The band of the antisymmetric Si-N stretch of NH2 bonded to two Si (one mode per cell) at the reacting site after the step N-H* + MoCl5 → N-MoCl4* + HCl on β-Si3N4(0001) with 6.0 NH2/nm² and 6.0 NH/nm² (cell area 1.5 nm²) was studied in GGA-PBEsol (remark: such values missed their lab check in r2SCAN+rVV10; other bonds also changed, which the equation doesn't show; the product may have lower forms; less sure, as it couples to atoms that were held), where its harmonic wavenumber equals 718 cm-1.
The reaction O-H* + ZnEt2 → O-ZnEt* + C2H6 (first ligand exchange) on hydroxylated hexagonal-phase La2O3 (0001) (OH coverage = 10.0 nm⁻²) (1.20 nm² surface cell) was studied in RPBE//r2SCAN+rVV10 (remark: not checked against measurements), where its adsorption energy before reaction (negative if bound) equals 0.47 eV, its reaction energy (from the separated reactants to the separated products) equals -0.97 eV, its reaction energy (from the separated reactants to the adsorbed products, before desorption) equals -0.72 eV and its desorption energy of the gaseous product equals -0.25 eV.
Within r2SCAN+rVV10, wurtzite AlN with Zn on 16.7% of the cation sites and Ti on 16.7% of the cation sites ((0001) film at +1% biaxial strain, one quasi-random Al32Zn8Ti8N48 cell, lowest unconstrained path found for polarization reversal in 48 formula units) is found to have a volume per cation site (at the transition state) of 22.14 Å³, a c/a ratio (at the transition state) of 1.568 and a calculated band gap (at the transition state) of 1.15 eV.
a single Fe atom adsorbed on the H-passivated Si(100)-2×1 surface with one H per dimer atom (surface reaction allowed) was studied in r2SCAN+rVV10 (remark: this method missed its lab check; an atom lies within the surface; it reacts with the surface, and a lower structure may well be missing), where its binding energy against the free atom (positive if bound) equals 3.21 eV.
Within rev-vdW-DF2, the band of the C-H stretch of CH bonded to two C and Ru (5 modes per cell) at the reacting site after the step O-H* + RuCp2 → O-Ru(C5H5)* + CpH on hydroxyl-terminated α-Al2O3(0001) (15.3 μ-OH/nm²) (cell area 1.4 nm²) (remark: not checked against measurements; the product may have lower forms) is found to have an infrared intensity (per cell, field normal to the surface) of 5.6 km/mol.
F⁻(aq) cleavage of Si-O in Si(C6H5)(OH)2-OSiH3, a model cluster for a low-k film or a monolayer of silane (3 additional explicit H₂O, etchant at 1 mol L⁻¹, associative reaction path) was studied in ωB97M-V/SMD//B3LYP-D4 (remark: this method missed its lab check), where its gas-phase electronic part of the Gibbs energy barrier at 25 °C equals -99.5 kJ/mol, its continuum solvation part of the Gibbs energy barrier at 25 °C equals 74.5 kJ/mol, its zero-point part of the Gibbs energy barrier at 25 °C equals 16.2 kJ/mol, its thermal enthalpy part of the Gibbs energy barrier at 25 °C equals -6.4 kJ/mol and its entropic (-TΔS) part of the Gibbs energy barrier at 25 °C equals 72.9 kJ/mol.
Within RPBE, TiSi2 in P6222 (C40 structure, in shear on (11-21) along [-12-1-3], other stresses relaxed) is found to have a true shear stress (at 1.4% shear strain) of 1.53 GPa, a true shear stress (at 3.5% shear strain) of 3.78 GPa, a true shear stress (at 7% shear strain) of 7.25 GPa, a true shear stress (at 10.5% shear strain) of 9.96 GPa, a true shear stress (at 14% shear strain) of 11.7 GPa and a true shear stress (at 17.5% shear strain) of 12.6 GPa.
A C atom (bonded to 3 H and Al) of gaseous methylaluminium (AlMe) (molecule in isolation) was studied in all-electron r2SCAN ΔSCF on r2SCAN+rVV10 geometries (remark: its lab check passed, but lacked some of these elements), where its core-level C 1s binding-energy shift (relative to C bonded to 4 H in gaseous CH4) equals -1.46 eV.